Relaxed structures from a DFT study of the aqueous cleavage of the Si-N bond of Si(OH)3-NHSiH3 (a cluster model of silicon nitride) by HF2⁻; 1 further explicit water

They can include metastable forms and fragments. Learned potentials proposed many of the starting structures.

The reactants' complex (2 F, 10 H, 1 N, 4 O and 2 Si atoms, charge -1, singlet), relaxed in B3LYP-D4 in a continuum of water:
19
pbc="F F F"
O 1.102 -0.45 -0.339
Si -0.059 0.202 0.622
O -1.14 1.04 -0.297
O -0.864 -0.935 1.499
N 0.765 1.223 1.707
Si 2.359 1.89 1.58
F -2.399 -0.751 -1.853
F -2.796 -2.105 -0.034
O 0.074 -1.293 -2.719
H 0.814 -0.783 -1.228
H -1.676 0.504 -0.928
H -1.596 -1.411 1.047
H 0.259 1.473 2.558
H 2.496 2.937 2.622
H 3.428 0.878 1.788
H 2.58 2.495 0.241
H -2.645 -1.502 -0.901
H 0.177 -2.246 -2.863
H -0.881 -1.166 -2.504

The products' complex (2 F, 10 H, 1 N, 4 O and 2 Si atoms, charge -1, singlet), relaxed in B3LYP-D4 in a continuum of water:
19
pbc="F F F"
O -0.421 2.174 -0.313
Si -0.394 1.353 -1.719
O 1.03 0.611 -1.988
O -1.659 0.357 -1.905
N -0.589 0.298 1.675
Si 0.969 0.003 2.396
F -0.518 2.489 -2.855
F -1.448 -1.584 -0.34
O 0.989 -1.915 -1.08
H -0.486 1.576 0.498
H 1.099 -0.344 -1.702
H -1.655 -0.46 -1.29
H -0.946 -0.453 1.059
H 1.049 -1.25 3.197
H 1.281 1.147 3.287
H 1.972 -0.079 1.308
H 0.033 -1.895 -0.774
H -1.33 0.554 2.33
H 1.022 -2.581 -1.783

An intermediate (2 F, 10 H, 1 N, 4 O and 2 Si atoms, charge -1, singlet), relaxed in B3LYP-D4 in a continuum of water:
19
pbc="F F F"
O 1.442 0.563 1.976
Si 1.198 0.596 0.321
O 2.023 -0.442 -0.666
O -0.054 1.493 -0.351
N -0.207 -0.801 0.673
Si -1.837 -0.252 1.172
F 2.334 1.851 0.108
F 0.313 -2.069 -1.705
O -0.909 0.014 -2.753
H 2.109 1.197 2.28
H 1.467 -1.153 -1.095
H 0.202 2.384 -0.631
H 0.186 -1.426 1.385
H -2.493 -1.379 1.879
H -1.707 0.893 2.094
H -2.61 0.094 -0.034
H -0.473 -0.821 -2.434
H -0.73 0.643 -2.028
H -0.256 -1.386 -0.191

An intermediate (2 F, 10 H, 1 N, 4 O and 2 Si atoms, charge -1, singlet), relaxed in B3LYP-D4 in a continuum of water:
19
pbc="F F F"
O 0.212 0.141 -1.809
Si -0.789 -0.424 -0.426
O -2.096 -0.592 -1.473
O 0.196 -1.793 -0.259
N -0.443 1.035 0.44
Si -0.972 1.451 2.027
F -1.77 -0.963 0.923
F 2.435 0.938 -1.623
O 2.917 -1.258 0.053
H 0.158 -0.426 -2.592
H -2.885 -0.944 -1.038
H -0.102 -2.38 0.452
H 0.126 1.734 -0.031
H -2.448 1.57 2.161
H -0.509 0.508 3.079
H -0.391 2.786 2.34
H 2.961 -0.452 -0.497
H 1.431 0.582 -1.707
H 1.97 -1.514 -0.02
